Simulation summary

## ordered Ta0.5Nb0.5 in Pmm2
PET-OMat-S (machine-learned potential) results
bulk modulus: 176 GPa